Calculated properties

We ran r²SCAN with semicore states on an O atom (bonded to 4 In at 2.17 to 2.42 Å) in amorphous In-Zn-O with In:Zn = 5:1 (defect-free quenched configuration #3) (remark: such values missed their lab check; a learned potential made the glass) and found that its ¹⁷O QCC (C_Q) is 2.62 MHz.

When the fifth intermediate in the aqueous cleavage of the Si-N bond of Si(NHSiH3)(NH2)2-NHSiH3 (a cluster model of silicon nitride) by water (3 further explicit waters, in pure water, associative path; at this point: adduct) is calculated with B3LYP-D4/C-PCM, the distance between the central Si and the leaving N is 2.111 Å, the new-bond length d(Si–O) is 1.609 Å and the angle between the newly formed bond and the leaving-group bond is 91 degrees.

We ran DD-r²SCAN on a Mg vacancy (V_Mg) in cubic MgO (Fm-3m) (spin-polarized, total moment 1 μB at charge state -1 and 0 μB at charge state -2) (remark: such values missed their lab check) and found that its emission linewidth at 0 K for electron capture by the -1 charge state is 0.78 eV and its emission FWHM at 0 K for hole capture in charge state -2 is 0.61 eV.

When Se replacing Sb (Se_Sb) in cubic AlSb is calculated with DD-RSH-CAM (remark: spin-orbit coupling matters here, and is left out; this method missed its lab check), the E(+/0) - E_VBM is 1.55 eV and the donor ionization energy (+/0) is 0.24 eV. Experiment gives AlSb (F-43m) a defect level below the conduction band of 0.147 eV (for Se, donor) and a defect level below the conduction band of 146.5 meV, or 0.1465 eV (for Se, donor, ground state, measured transition plus calculated 2p± binding energy, far-infrared absorption).

We ran r²SCAN+rVV10 on the band of the O-H stretch of OH bonded to Ga and In (one mode per cell) at the reacting site after the step O-SiH2(NHtBu)* + H2O → O-SiH2(OH)* + tBuNH2 (earlier: SiH2(NHtBu)2 binds at O-H and loses NHtBu as tBuNH2) on amorphous InGaZnO4 with 6.9 OH per nm² (1.2 nm² cell) (remark: one small patch, and a learned potential made the glass; the product may have lower forms) and found that its average length of the bonds undergoing the stretching vibration is 0.965 Å and its Cartesian interatomic force constant along the bond is 48.1 eV/Å².

When a surface O atom (bonded to Si, and to Sb of the adsorbate; 0.4 Å below the adsorbate-free surface's top heavy atom) beside the adsorbed product of the step O-SbCl2* + Se(SiMe3)2 → O-SbCl(Se(SiMe3))* + SiMe3Cl (earlier: SbCl3 binds at O-H and loses Cl as HCl) on SiO2(101) (α-cristobalite, single SiOH: 4.9 nm⁻²) (surface coverage 0.61 nm⁻²) is calculated with r²SCAN on r²SCAN+rVV10 geometries (remark: the product may have lower forms; less sure, as electrons probably drifted into a level that the hole pulls down), the net Bader charge of the core-ionized oxygen atom, core-hole charge included is -0.86 e.

We ran HSE06 ΔSCF on an O atom (bonded to 3 Hf at 2.03 to 2.12 Å; 2.4 Å from the defect's centre; 3.2 Å into the amorphous HfO2 from the interface) at an O vacancy (charge 0; 5.5 Å into the amorphous HfO2 from the interface) in a stack of a-HfO2/a-In3GaZn2O8 stack (remark: atoms' shifts narrowly missed their lab check; one small model of the interface) and found that its O 1s BE shift vs. the same atom without the defect is 0.01 eV.

When rock salt ZnO with Na on 4.17% of the cation sites and Ga on 4.17% of the cation sites (stress-free, one quasi-random Zn44Na2Ga2O48 cell) is calculated with HSE06 on r²SCAN+rVV10 geometries (remark: this method missed its lab check), the calculated E_gap (counting any defect levels) is 2.7 eV.

We ran HSE on the Zr-H pair (Zr_Sc–H_i) in cubic Sc2O3 (Ia-3) (most stable geometry for each charge state) (remark: the pair may not be bound; not checked against measurements) and found that its hydrostatic strain-induced shift in formation energy for charge state q = +2 at ΔV/V = -1.5%, with EF at the valence band maximum is 87 meV, its hydrostatic strain-induced shift in formation energy for charge state q = +2 at ΔV/V = +1.5%, with EF at the valence band maximum is -85 meV, its formation energy shift for q = +2 at EF = EV under -2% in-plane biaxial strain on (001), energetically preferred orientation is 177 meV, its formation energy shift for q = +2 at EF = EV under +2% in-plane biaxial strain on (001), energetically preferred orientation is 12 meV, its E_form(ε = -1%) − E_form(ε = 0), uniaxial σ ∥ [110], q = +2, EF = EV, lowest-energy orientation is 26 meV and its E_form(ε = +1%) − E_form(ε = 0), uniaxial σ ∥ [110], q = +2, EF = EV, lowest-energy orientation is -7 meV.

When the ligand transfer F* + SiHCl(CH3)2 → H* + SiFCl(CH3)2, which hands H to a top Zn atom (originally bonded to 5 F) on ZnF2(110) (1.65 nm² cell) is calculated with rev-vdW-DF2//r²SCAN+rVV10 (remark: not checked against measurements), the adsorption energy E_ads prior to reaction, with negative values for exothermic adsorption is -0.95 eV, the reaction energy from the separated reactants to the separated products is -0.18 eV, the final-state energy before desorption, relative to the separated reactants is -1.12 eV and the product desorption energy is 0.94 eV.

When gaseous SiH(CH3)(N(CH3)2)2 is calculated with ωB97X-D3(BJ), the dipole moment is 0.66 D.

When a Br atom (bonded to Ga of the surface; accepting 3 H bonds from O) of reacted HBr (split into Br (on Ga) and H (on O)) on hydroxylated (010) face of beta-Ga2O3 bearing 5.8 terminal and 5.8 bridging OH groups per square nanometer (surface coverage 0.73 nm⁻²) is calculated with HSE06 ΔSCF on r²SCAN+rVV10 geometries (remark: its lab check passed, but had no case like this; other products may be lower), the Br 3d5/2 core ionization energy (relative to the vacuum level of the surface with no adsorbate, calibrated using one experimental peak) is 73.69 eV.

We ran rev-vdW-DF2//r²SCAN+rVV10 on SiHMe3 adsorbed on amorphous Al2O3 with 7.2 F per nm² (adsorbed without dissociation, 0.90/nm²) (remark: not checked against measurements; one small patch, and a learned potential made the glass; the surface is metastable, as it has a lower form) and found that its E_ads (negative for stable adsorption) is -0.84 eV.

We ran r²SCAN on the In-Lu pair (In_Hf–Lu_Hf) in monoclinic HfO2 (total magnetization (μB): 1 for q = -1, 0 for q = -2, metastable minimum for q = -2) (remark: one charge is never the lowest (negative U); the pair isn't bound at some charges; from an extrapolated curve; such values missed their lab check) and found that its E(q = -1, Req of q = -2) − E(q = -1, Req of q = -1) is 0.47 eV and its mean number of phonons emitted (Huang–Rhys factor) on relaxing in charge state -1 from the charge -2 geometry is 14.

When the band of the antisymmetric deformation of CH3 bonded to Al (mixed with the antisymmetric deformation of CH3 bonded to Al and Rh; 2 modes per cell) at the reacting site before the step Cl* + AlMe2* → AlMe2Cl (earlier: AlMe2Cl monomer dissociates at its bond to Cl) on bare rhodium (111) substrate (lateral cell size 1.0 nm²) is calculated with GGA-PBEsol (remark: not checked against measurements), the infrared intensity per cell for polarization perpendicular to the surface is 0.0 km/mol.

When HNMe2 adsorbed on InP(100)-(2×2), ending in P dimers with one H each (adsorbed without dissociation, 0.72/nm²) is calculated with RPBE-D3//r²SCAN+rVV10 (remark: not checked against measurements), the E_ads (negative for stable adsorption) is -0.52 eV.

We ran RPBE ΔSCF on r²SCAN+rVV10 geometries on a surface Al atom (bonded to 6 Ru and 3 Al, and to Ru of the adsorbate; 0.2 Å below the adsorbate-free surface's top heavy atom; one of 2 alike) beside intact adsorbed (benzene)(1,3-cyclohexadiene)ruthenium on bare RuAl(110) (coverage 1.00 per nm²) (remark: its lab check passed, but had no case like this; partly dissociated, with a bond stretched by over 18%; its calibration, in a metal, may not carry over; at best metastable, as a reacted form is lower) and found that its Al 2p3/2 core-level binding energy relative to EF (calibrated against one experimental peak) is 71.62 eV.

When acid hydrolysis of the Si–N bond in the silicon nitride cluster model Si(NH2)2(OH)-NHSiH3 by H3O⁺ in aqueous solution (4 additional explicit H₂O, etchant at 1 mol L⁻¹, associative reaction path) is calculated with ωB97M-V/SMD//B3LYP-D4 (remark: this method missed its lab check; probably overstates the barrier, as another protonated group would leave first; ωB97M-V's Si-N barriers are far below those from measured etch rates), the ΔG‡(25 °C, largest rise from reactants or any earlier minimum) is 64.3 kJ mol⁻¹ and the log10(k_Eyring/s⁻¹) per bond at 25 °C with 1 mol/L etchant is 1.5.

When near-interface V_O, SiO2 on Si-strained Si0.5Ge0.5(001) (0.9 Å into the Si0.5Ge0.5 from interface 1, total charge 0, reaction: among the atoms of Si-Si + NH3, a step that breaks N-H and forms Si-H) is calculated with r²SCAN (remark: one path at one site in one model; a more direct path may be much lower; only H's modes are counted; not checked against measurements), the ZPE(TS) − ZPE(initial state), H isotope is -0.194 eV, the zero-point energy of the transition state minus that of the reactant state, with deuterium is -0.137 eV, the ZPE correction to the reverse activation energy (H) is -0.067 eV, the zero-point contribution to the barrier of the back reaction with deuterium is -0.047 eV, the zero-point energy correction to the reaction energy, with hydrogen is -0.128 eV and the ΔE_ZPE (reaction, D) is -0.090 eV.

When the surface reaction Ti(CH3)Cl_ads → Ti(CH3)_ads + Cl_ads on C54-type TiSi2(131) terminated by both Si and Ti atoms (axis convention a < b < c) is calculated with RPBE//rev-vdW-DF2, the activation energy (Ea) relative to the adsorbed reactant state is 1.29 eV.

We ran r²SCAN+rVV10//rev-vdW-DF2 on the reaction Co(iPr-dad)2(g) + AlH(CH3)2(g) → CoAl(s) + 14/3 CH3CCH(g) + 4 HCN(g) + 49/6 H2(g) (iPr-dad: 1,4-diisopropyl-1,4-diazabutadiene) (remark: this method missed its lab check, putting depositions too far uphill) and found that its ΔE_rxn (electronic) is 18.23 eV, its ΔrG at 200 °C, pi = 1 bar for every gas is 5.68 eV, its ΔrG at 300 °C, pi = 1 bar for every gas is 3.53 eV and its ΔrG at 400 °C, pi = 1 bar for every gas is 1.37 eV.

We ran a mean-field microkinetic model on rev-vdW-DF2 (worse than guessing on published processes) on thermal-mode ALD Ir on Ir(100) (precursor: IrF6, co-reactant: SiH4) (doses: 10 Pa for 2 s then 100 Pa for 10 s, with 5 s purges) (remark: this model missed its lab check; some by-products' volatility is assumed; no growth of Ir, with solid Ir3Si5 favoured; that may be false, as this functional puts deposition too far uphill; the outcome rests on a by-product's vapour pressure, which is very unsure) and found that its net Ir GPC at 100 °C is 0.00 atoms/nm².

We ran transition-state theory on r²SCAN+rVV10 on the reaction O-H* + InCp → O-In* + CpH (first ligand exchange) on hydroxylated wurtzite ZnO(0001), with 5.6 bridging OH per nm² (1.08 nm² cell) (remark: this method missed its lab check on barriers; the polar slab has an unscreened field; the products lie above the transition state) and found that its log₁₀ of the rate of crossing the barrier from the gas, per free site, in s⁻¹, at p = 1 Torr and T = 400 °C is 3.1, its log₁₀ of the first-order rate constant for reaction from the adsorbed state, in s⁻¹, at 100 °C is -2.7, its log₁₀ of the first-order rate constant for reaction from the adsorbed state, in s⁻¹, at 200 °C is 0.6, its log₁₀ of the first-order rate constant for reaction from the adsorbed state, in s⁻¹, at 300 °C is 2.7 and its log₁₀ of the first-order rate constant for reaction from the adsorbed state, in s⁻¹, at 400 °C is 4.1.

When Ga migration by the vacancy mechanism in W2C (P-31m) (on W's site, paired with a vacancy of W) is calculated with PBEsol on r²SCAN geometries (remark: not checked against measurements; activation energies built on it missed their lab check), the migration energy along [001] is 3.11 eV, the upper bound on the migration barrier for three-dimensional diffusion is 3.64 eV and the highest transition-state energy among the impurity hops, referenced to the ground-state impurity–vacancy complex is 2.86 eV.

When a surface O atom (bonded to 3 Zr, and to Zn of the adsorbate; 0.3 Å below the adsorbate-free surface's top heavy atom) beside the adsorbed product of the step ZnEt* → Zn* + Et* (earlier: ZnEt2 dissociates at its bond to Et) on clean m-ZrO2(-111) (surface coverage 0.75 nm⁻²) is calculated with r²SCAN ΔSCF on r²SCAN+rVV10 geometries (remark: its lab check passed, but had no case like this; the product may have lower forms), the O 1s core ionization energy (relative to the vacuum level of the surface with no adsorbate, calibrated using one experimental peak) is 535.32 eV, the O 1s BE shift from the substrate signal is 0.17 eV, the O 1s core-level shift excluding final-state screening, relative to the same line of the substrate is 0.13 eV and the final-state component of the O 1s CLS (referenced to the substrate line) is 0.04 eV.

We ran r²SCAN+rVV10 on beryllium and silicon co-doped AlN, rocksalt phase, at 4.17% and 4.17% of the cation sites, respectively (σ = 0, single SQS configuration, Al44Be2Si2N48) and found that its effective coordination of N atoms is 5.9 and its d_mean(N), bond length is 2.003 Å.

When the aqueous equilibrium [MoO3(OH)]⁻ + C7H6O3 ⇌ [MoO2(C7H4O3)(OH)(H2O)]⁻ (ligand, in any protonation state: salicylate) is calculated with DLPNO-CCSD(T)/CBS//B3LYP-D4 plus ωB97M-V/SMD solvation with no outer waters (remark: not checked against measurements, and ωB97M-V/SMD's mean absolute error on binding constants is 9.3 log units), the decadic logarithm of Keq at 25 °C is -1.4.

When the Co_Cu + C_i defect complex in cubic Cu (Fm-3m) (supercell of 108 sites, pair distance 4.03 Å, 1 shared host neighbour, C with 6 neighbouring Cu) is calculated with r²SCAN (remark: a lower filling of the d orbitals may be missing), the local magnetic moment on Co is 1.87 Bohr magnetons and the local magnetic moment on C is 0.00 Bohr magnetons.

When thermal ALD of CuAl2 on Al/Cu-terminated θ-CuAl2(101) from Cu(hfac)(vtms), then AlCl3, then H2 (doses: 10 Pa for 2 s then 100 Pa for 10 s then 100 Pa for 10 s, with 5 s purges, hfac: hexafluoroacetylacetonate, vtms: vinyltrimethylsilane, SiC5H12) is calculated with a mean-field microkinetic model on RPBE//rev-vdW-DF2 (worse than guessing on published processes) (remark: this model missed its lab check; the precursor already loosens a ligand as it lands; the model has no sink for the precursor's carbon, so any that stays limits growth; saturation is unsure, as dense layers rebuild the surface; no growth of CuAl2, with solid AlF3 favoured; that may be false, as this functional puts deposition too far uphill; not yet steady), the net Al GPC at 300 °C is -0.057 atoms/nm² and the net Cu GPC at 300 °C is -0.015 atoms/nm².

When the reaction Ru(PhEt)(chd)* → Ru(PhEt)* + chd* on Ru(0001) precovered with 7.5 O per nm² (1.59 nm² cell, PhEt: ethylbenzene, chd: 1,3-cyclohexadiene) is calculated with RPBE//rev-vdW-DF2 (remark: the path may rise further; only an estimate, as no saddle converged; the reactant is unbound in this method, so this means little), the activation energy (Ea) relative to the adsorbed reactant state is 1.13 eV.

When gaseous COS (name: carbonyl sulfide) is calculated with binary-encounter-Bethe (BEB) theory on G0W0 levels//ωB97X-D3(BJ) (remark: not checked against measurements), the electron collisional ionisation rate coefficient in a Maxwellian plasma with kT_e = 2 eV is 1.1e-16 m³/s, the electron collisional ionisation rate coefficient in a Maxwellian plasma with kT_e = 3 eV is 1e-15 m³/s, the electron collisional ionisation rate coefficient in a Maxwellian plasma with kT_e = 5 eV is 7.2e-15 m³/s and the electron collisional ionisation rate coefficient in a Maxwellian plasma with kT_e = 10 eV is 4e-14 m³/s.

When an Au interstitial defect (Au_i) in alpha-GeTe (R3m) (each chemical potential set to the energy per atom of the pure element) is calculated with HSE (remark: a lower state may be missing; not checked against measurements), the ΔEf(q = -1) with the Fermi energy at the VBM is 1.95 eV.